Computed values

Q³ α-cristobalite SiO₂(101) surface (4.9 SiOH nm⁻²), band of the skeletal bend at CH bonded to two C and O (mixed with the skeletal bend at Al bonded to C and three O; rock of CH3 bonded to C; one mode per cell) at the reacting site after the step O-SiMe3* + AlMe2(OiPr) → O-AlMe(OiPr)* + SiMe4 (earlier: SiMe3(NMe2) binds at O-H and loses NMe2 as HNMe2), 1.6 nm² cell by rev-vdW-DF2 (remark: not checked against measurements; the product may have lower forms) => out-of-plane IR intensity per cell 5.6 km/mol